DFT results

CoNi2Cu2 [I4/mmm, tetragonal], (110) surface plane, t_film = 6.9 Å by DFT (PBEsol) -> workfunction 4.8 eV
MgGeN2 [R3m, rhombohedral] by DFT (PBEsol) -> bulk modulus B0 139 GPa
InGa2Al3As6 [Pm, monoclinic], neutral V_{As} center (site 3 of 6), supercell of 24 atoms by DFT (PBEsol) -> average nearest-neighbor outward relaxation at the defect site -0.158 Å, greatest distance moved by any host atom 0.790 Å
HfPtSeSTe2, atomically thin sheet by DFT (PBE) -> mixing energy relative to isostructural HfPtS2Te2 and HfPtSe2Te2 sheets -22.09 meV/atom
LaYO3 [C2/m] by MACE-MPA-0+D3(BJ) (machine-learned potential) -> E_f -3.7 eV/atom
Sr2ZrTiO6 [P4mm, tetragonal] by vdW-DF-C09 -> computed bandgap 2.5 eV
RuAl [R-3m, rhombohedral], neutral Ru_{Al} center, (111)-oriented, in-plane biaxial strain of -1.5%, supercell size 32 atoms by DFT (PBEsol) -> density of states N(E) averaged over approximately EF ± 0.4 eV 0.794 states/eV per atom
Ge3Si5 [Pm], neutral Ge vacancy (site 1 of 3), 32-atom cell by DFT (PBE) (remark: doubtful) -> cell spin magnetic moment 0.331 μB, maximum atom-resolved spin moment 0.028 μB
GeSi3O8 [P2/m] by DFT (PBE) -> computed bandgap 3.5 eV
GaAl5As6 [Pmm2, orthorhombic], C_{As} center (site 1 of 4), 1 out of 12 by RPBE (remark: doubtful: it includes the strain energy of another functional's geometry) -> energy of substitution 2.5 eV
Ru, (111)-oriented slab, thickness ~13 Å, Rh replacing the outermost Ru atoms by DFT-LDA -> workfunction 5.3 eV
In2GaAlO4 [P-3m1, trigonal], Sn_{Ga} center, 1 out of 4 by DFT (PBEsol) -> cell length a 2.973 Å, unit cell dimension c 13.26 Å, avg. dopant–NN distance (6 neighbors) 2.057 Å, per-atom volume change ΔV/V0 4.028 %
In4P3As [Cm, monoclinic] by PET-MAD-S 1.6 (machine-learned potential) -> θD^el 270.6 K
NbC [Immm, orthorhombic] by LDA (VWN) -> density of states N(E) averaged over approximately EF ± 0.4 eV 0.371 states/eV per atom
Ge3Si3N8 [P-6, hexagonal], neutral V_{N} center (next to 3 Si), supercell of 28 atoms by DFT (PBEsol) -> average nearest-neighbor outward relaxation at the defect site -0.084 Å, greatest distance moved by any host atom 0.088 Å
tetragonal YBa2Cu3O6, (101) surface plane, t_film = 7.4 Å by DFT (PBE) -> ⟨dNN⟩ 2.012 Å, geometric slab thickness excluding atomic radii 7.285 Å, min. internuclear distance 1.745 Å
K2Sb2Al2O7 [P-3m1, trigonal], Si_{Sb} center, 1 out of 4 by r2SCAN meta-GGA -> cell length a 5.600 Å, unit cell dimension c 8.080 Å, avg. dopant–NN distance (3 neighbors) 1.651 Å, per-atom volume change ΔV/V0 -1.494 %
TiSi4C5 [R3m, rhombohedral], N_{C} center (site 4 of 5), 6.67% N substitution by PBEsol+U (remark: doubtful) -> cell spin magnetic moment 1 μB, maximum atom-resolved spin moment 0.180 μB
In2NP [P3m1, trigonal], (11-20) surface plane, t_film = 9.7 Å by r2SCAN meta-GGA -> conduction band minimum below the vacuum level 4.7 eV
CuMnO2 [P-1, triclinic], Ag_{Cu} center, 1 out of 8 by DFT (PBEsol) -> cell length a 2.839 Å, length of lattice vector b 3.075 Å, unit cell dimension c 5.920 Å, avg. dopant–NN distance (2 neighbors) 2.031 Å, per-atom volume change ΔV/V0 0.976 %
rhombohedral LiNbO3 [R3c, rhombohedral], (11-20) surface plane, t_film = 10.3 Å by PET-OMat-S (machine-learned potential) -> surface formation energy 0.9 J/m²
Co2FeSi [Fm-3m], (110) surface, 7.9 Å film by DFT (PBE) -> spin polarization ratio near the Fermi energy -20.73 %, maximum atom-resolved spin moment 2.929 μB
Pt2GeSi [Pmma] by DFT (PBE) -> density of states N(E) averaged over approximately EF ± 0.2 eV 0.162 states/eV per atom
ZnCdTiSnO6 [R3, rhombohedral] by MACE-MPA-0 (machine-learned potential) -> volume 13 Å³ per atom